Simulation summary

BiLiS [P2₁/m] by vdW-DF2 -> minimum optical phonon frequency ω_min at the Γ point (imaginary modes negative) 23.49 1/cm